Calculated properties

Cr2AlC MAX phase (No. 194) by PBE+D3 => average volume per atom 10.8 Å3/atom